Simulation summary

- In2Te in C2/m, #12, (001)-plane biaxial strain: -4.5%, cell clamped out of plane: GGA-PBEsol density of states within about 0.2 eV of the Fermi level 0.344 states/eV per atom, energy relative to the unstrained cell 36.97 meV/atom, mean in-plane stress, positive in tension -4.421 GPa